Calculated properties

crystal, case, functional, remark, C_Q (e²qQ/h) of ²H [MHz], η (EFG)
amorphous InGaZnO_x (In/Ga/Zn molar ratio 2/2/1), "H atom (neighbours In at 1.86 Å (which has 5 O), In at 2.00 Å (5 O); nearest O at 2.58 and 2.60 Å) at interstitial H (charge -1; as H on metal; nearest metals In at 1.9 Å, In at 2.0 Å, Ga at 2.6 Å, Ga at 3.1 Å and In at 3.1 Å)", r2SCAN meta-GGA, "such values missed their lab check, which had only other elements; a learned potential made the glass; usually not the lowest form at this charge", 0.063, 0.06
amorphous InGaZnO_x (In/Ga/Zn molar ratio 4/1/1), "H atom (of a hydroxyl; nearest O at 0.980 and 2.68 Å; its O has In at 2.18 Å (which has 6 O), In at 2.21 Å (6 O)) at interstitial H (charge -1; as a hydroxyl; nearest metals In at 2.3 Å, Zn at 2.4 Å, In at 2.6 Å, In at 2.7 Å and In at 3.4 Å)", r2SCAN meta-GGA, "such values missed their lab check, which had only other elements; a learned potential made the glass; it may ionize in a larger cell; metals trap two of the electrons, and in HSE06 such forms are almost never as stable as charge +1; includes a lasting rearrangement of the glass", 0.260, 0.04
amorphous InGaZnO_x (In/Ga/Zn molar ratio 1/1/4), "H atom (neighbours Ga at 1.69 Å (which has 3 O), Zn at 1.75 Å (3 O); nearest O at 2.77 and 2.88 Å) at an O vacancy holding two H (charge +2; as one H on metal and a hydroxyl; the missing O was bonded to 1 Ga and 2 Zn; nearest metals Ga at 1.8 Å, Zn at 1.9 Å, Zn at 2.9 Å, Ga at 3.3 Å and Zn at 3.4 Å)", HSE06 on r2SCAN geometries, "such values missed their lab check, which had only other elements; a learned potential made the glass", 0.062, 0.38
InGaZnO4 quenched into the amorphous state at 3 K ps⁻¹, "H atom (neighbours Ga at 1.64 Å (which has 3 O), Zn at 1.71 Å (3 O); nearest O at 2.75 and 2.76 Å) at an O vacancy holding two H (charge 0; as two H on metals; the missing O was bonded to 1 In, 1 Ga and 2 Zn; nearest metals Ga at 1.9 Å, Zn at 2.2 Å, In at 2.4 Å, Zn at 2.5 Å and Ga at 3.5 Å)", LAK on r2SCAN geometries, "such values missed their lab check, which had only other elements; a learned potential made the glass", 0.081, 0.27
amorphous InGaZnO_x (In/Ga/Zn molar ratio 2/1/1), "H atom (neighbours Ga at 1.69 Å (which has 4 O), Ga at 1.71 Å (4 O); nearest O at 2.48 and 2.50 Å) at interstitial H (charge -1; as H on metal; nearest metals Ga at 1.7 Å, Ga at 1.7 Å, Ga at 2.8 Å, Ga at 3.1 Å and Zn at 3.3 Å)", HSE06 on r2SCAN geometries, "such values missed their lab check, which had only other elements; a learned potential made the glass; usually not the lowest form at this charge", 0.075, 0.32
amorphous In-Ga oxide (In:Ga = 3:1), "H atom (of a hydroxyl; nearest O at 0.967 and 2.02 Å; its O has In at 2.15 Å (which has 6 O), In at 2.27 Å (5 O)) at interstitial H (charge -1; as a hydroxyl; nearest metals In at 2.5 Å, In at 2.7 Å, In at 2.7 Å, In at 2.7 Å and In at 2.8 Å)", r2SCAN meta-GGA, "such values missed their lab check, which had only other elements; a learned potential made the glass; it may ionize in a larger cell; metals trap two of the electrons, and in HSE06 such forms are almost never as stable as charge +1", 0.292, 0.07
amorphous In-Zn oxide (In:Zn = 1:3), "H atom (of a hydroxyl; nearest O at 1.007 and 1.59 Å; its O has Zn at 1.96 Å (which has 4 O), Zn at 2.06 Å (4 O), In at 2.27 Å (6 O)) at interstitial H (charge -1; as a hydroxyl; nearest metals In at 2.3 Å, Zn at 2.4 Å, Zn at 2.6 Å, In at 2.7 Å and Zn at 2.7 Å)", r2SCAN meta-GGA, "such values missed their lab check, which had only other elements; a learned potential made the glass; it may ionize in a larger cell; metals trap two of the electrons, and in HSE06 such forms are almost never as stable as charge +1", 0.176, 0.06
amorphous InGaZnO_x (In/Ga/Zn molar ratio 5/1/6), "H atom (neighbours In at 1.87 Å (which has 5 O), In at 1.90 Å (5 O); nearest O at 2.52 and 2.54 Å) at interstitial H (charge -1; as H on metal; nearest metals In at 1.9 Å, In at 1.9 Å, In at 2.8 Å, Zn at 3.0 Å and Zn at 3.2 Å)", LAK on r2SCAN geometries, "such values missed their lab check, which had only other elements; a learned potential made the glass; usually not the lowest form at this charge", 0.077, 0.03
amorphous InGaZnO_x (In/Ga/Zn molar ratio 1/2/1), "H atom (neighbours In at 1.75 Å (which has 5 O); nearest O at 2.51 and 2.52 Å) at interstitial H (charge -1; as H on metal; nearest metals In at 1.8 Å, Ga at 2.2 Å, Ga at 2.7 Å, Zn at 3.1 Å and In at 3.1 Å)", LAK on r2SCAN geometries, "such values missed their lab check, which had only other elements; a learned potential made the glass; usually not the lowest form at this charge", 0.063, 0.04
amorphous oxide of In and Ga in the atomic ratio 1:1, "H atom (of a hydroxyl; nearest O at 0.980 and 1.80 Å; its O has Ga at 1.89 Å (which has 3 O), In at 2.16 Å (7 O)) at an O vacancy holding two H (charge +2; as one H on metal and a hydroxyl; the missing O was bonded to 1 In and 2 Ga; nearest metals Ga at 1.6 Å, In at 2.1 Å, Ga at 2.7 Å, Ga at 3.0 Å and In at 3.2 Å)", HSE06 on r2SCAN geometries, "such values missed their lab check, which had only other elements; a learned potential made the glass", 0.250, 0.06
amorphous InGaZnO_x (In/Ga/Zn molar ratio 2/1/3), "H atom (neighbours Ga at 1.61 Å (which has 3 O), In at 2.04 Å (5 O); nearest O at 2.56 and 2.68 Å; H at 2.19 Å) at an O vacancy holding two H (charge 0; as two H on metals; the missing O was bonded to 1 In, 1 Ga and 2 Zn; nearest metals Ga at 1.9 Å, Zn at 2.1 Å, Zn at 2.1 Å, In at 2.4 Å and Zn at 3.3 Å)", LAK on r2SCAN geometries, "such values missed their lab check, which had only other elements; a learned potential made the glass", 0.092, 0.03
amorphous InGaZnO_x (In/Ga/Zn molar ratio 5/1/3), "H atom (of a hydroxyl; nearest O at 0.996 and 1.71 Å; its O has Zn at 2.03 Å (which has 4 O), Zn at 2.08 Å (4 O), In at 2.28 Å (6 O)) at interstitial H (charge +1; as a hydroxyl; nearest metals Zn at 2.3 Å, Zn at 2.6 Å, In at 2.6 Å, In at 2.6 Å and Ga at 2.8 Å)", r2SCAN meta-GGA, "such values missed their lab check, which had only other elements; a learned potential made the glass", 0.203, 0.05
amorphous InGaZnO_x (In/Ga/Zn molar ratio 4/2/3), "H atom (neighbours In at 1.80 Å (which has 5 O), In at 2.25 Å (5 O); nearest O at 2.46 and 2.77 Å) at an O vacancy holding two H (charge +2; as one H on metal and a hydroxyl; the missing O was bonded to 3 In; nearest metals In at 2.1 Å, In at 2.5 Å, Zn at 2.8 Å, In at 2.9 Å and Zn at 3.4 Å)", LAK on r2SCAN geometries, "such values missed their lab check, which had only other elements; a learned potential made the glass", 0.057, 0.12
amorphous InGaZnO_x (In/Ga/Zn molar ratio 3/1/2), "H atom (neighbours In at 1.98 Å (which has 4 O), In at 2.08 Å (5 O); nearest O at 2.53 and 2.58 Å) at an O vacancy holding one H (charge -1; as H on metal; the missing O was bonded to 3 In and 1 Zn; nearest metals In at 1.7 Å, In at 2.1 Å, In at 2.5 Å, In at 2.7 Å and Zn at 3.7 Å)", r2SCAN meta-GGA, "such values missed their lab check, which had only other elements; a learned potential made the glass; it may ionize in a larger cell; metals trap two of the electrons, and in HSE06 such forms are almost never as stable as charge +1", 0.037, 0.13
amorphous In-Ga-Zn oxide (In:Ga:Zn = 1:1:2), "H atom (of a hydroxyl; nearest O at 0.984 and 1.85 Å; its O has Ga at 1.85 Å (which has 4 O), In at 2.36 Å (4 O), In at 2.44 Å (5 O)) at interstitial H (charge -1; as a hydroxyl; nearest metals Ga at 2.4 Å, In at 2.7 Å, In at 2.8 Å, Zn at 3.0 Å and In at 3.0 Å)", r2SCAN meta-GGA, "such values missed their lab check, which had only other elements; a learned potential made the glass; it may ionize in a larger cell; metals trap two of the electrons, and in HSE06 such forms are almost never as stable as charge +1; includes a lasting rearrangement of the glass", 0.239, 0.08
amorphous InGaZnO_x (In/Ga/Zn molar ratio 1/3/6), "H atom (neighbours Zn at 1.70 Å (which has 3 O), Zn at 1.75 Å (3 O); nearest O at 2.55 and 2.65 Å) at interstitial H (charge -1; as H on metal; nearest metals Zn at 1.7 Å, Zn at 1.7 Å, Zn at 2.9 Å, Ga at 3.0 Å and Zn at 3.3 Å)", HSE06 on r2SCAN geometries, "such values missed their lab check, which had only other elements; a learned potential made the glass; usually not the lowest form at this charge; includes a lasting rearrangement of the glass", 0.064, 0.20
amorphous InGaZnO_x (In/Ga/Zn molar ratio 3/1/1), "H atom (of a hydroxyl; nearest O at 0.972 and 2.21 Å; its O has Ga at 1.94 Å (which has 4 O), Zn at 2.06 Å (4 O)) at interstitial H (charge +1; as a hydroxyl; nearest metals Ga at 2.4 Å, Zn at 2.7 Å, Zn at 2.8 Å, Zn at 2.9 Å and Ga at 3.0 Å)", LAK on r2SCAN geometries, "such values missed their lab check, which had only other elements; a learned potential made the glass", 0.282, 0.04
amorphous oxide of Ga and Zn in the atomic ratio 5:1, "H atom (neighbours Ga at 1.55 Å (which has 3 O); nearest O at 2.60 and 2.72 Å) at an O vacancy holding one H (charge +1; as H on metal; the missing O was bonded to 3 Ga; nearest metals Ga at 2.0 Å, Ga at 2.4 Å, Ga at 2.5 Å, Ga at 3.1 Å and Zn at 3.5 Å)", LAK on r2SCAN geometries, "such values missed their lab check, which had only other elements; a learned potential made the glass", 0.083, 0.10
amorphous In2O3 (a-In2O3), "H atom (of a hydroxyl; nearest O at 0.970 and 2.40 Å; its O has In at 2.18 Å (which has 6 O), In at 2.18 Å (5 O), In at 2.57 Å (6 O)) at interstitial H (charge +1; as a hydroxyl; nearest metals In at 2.6 Å, In at 2.6 Å, In at 2.8 Å, In at 2.8 Å and In at 3.5 Å)", HSE06 on r2SCAN geometries, "such values missed their lab check, which had only other elements; a learned potential made the glass", 0.294, 0.05
amorphous InGaZnO_x (In/Ga/Zn molar ratio 10/1/1), "H atom (neighbours In at 1.85 Å (which has 3 O), In at 1.95 Å (4 O); nearest O at 2.51 and 2.51 Å) at an O vacancy holding two H (charge 0; as two H on metals; the missing O was bonded to 3 In; nearest metals In at 1.7 Å, In at 2.3 Å, In at 2.3 Å, In at 3.1 Å and In at 3.6 Å)", HSE06 on r2SCAN geometries, "such values missed their lab check, which had only other elements; a learned potential made the glass", 0.049, 0.25
amorphous In-Zn oxide (In:Zn = 1:1), "H atom (neighbours In at 1.86 Å (which has 5 O), In at 2.21 Å (4 O); nearest O at 2.59 and 2.79 Å) at an O vacancy holding one H (charge +1; as H on metal; the missing O was bonded to 4 In; nearest metals In at 2.1 Å, In at 2.2 Å, In at 2.8 Å, Zn at 3.2 Å and In at 3.2 Å)", r2SCAN meta-GGA, "such values missed their lab check, which had only other elements; a learned potential made the glass; includes a lasting rearrangement of the glass", 0.035, 0.50
amorphous oxide of Ga and Zn in the atomic ratio 1:5, "H atom (neighbours Zn at 1.64 Å (which has 3 O), Zn at 1.78 Å (3 O), Zn at 1.95 Å (3 O); nearest O at 2.68 and 2.78 Å) at interstitial H (charge -1; as H on metal; nearest metals Zn at 1.6 Å, Zn at 1.8 Å, Zn at 1.9 Å, Zn at 3.3 Å and Zn at 3.4 Å)", r2SCAN meta-GGA, "such values missed their lab check, which had only other elements; a learned potential made the glass; usually not the lowest form at this charge", 0.059, 0.43
amorphous InGaZnO_x (In/Ga/Zn molar ratio 2/3/1), "H atom (neighbours Ga at 1.59 Å (which has 3 O), In at 2.16 Å (5 O); nearest O at 2.45 and 2.60 Å) at interstitial H (charge -1; as H on metal; nearest metals Ga at 1.6 Å, In at 2.2 Å, Ga at 3.0 Å, Zn at 3.0 Å and Ga at 3.3 Å)", HSE06 on r2SCAN geometries, "such values missed their lab check, which had only other elements; a learned potential made the glass; usually not the lowest form at this charge; includes a lasting rearrangement of the glass", 0.083, 0.08